First-principles data

- amorphous InGaZnO₄, O atom (bonded to 1 In, 1 Ga and 1 Zn; to 1 In, 1 Ga and 2 Zn without the defect; 2.05 Å from the defect) at an O vacancy (charge 0; the missing O was bonded to 2 In, 1 Ga and 1 Zn; nearest metals In at 1.9 Å, Zn at 2.0 Å, Ga at 2.0 Å, In at 2.1 Å and Zn at 3.3 Å): HSE06 on r²SCAN geometries (remark: such values missed their lab check; a learned potential made the glass) C_Q(¹⁷O) 5.19 MHz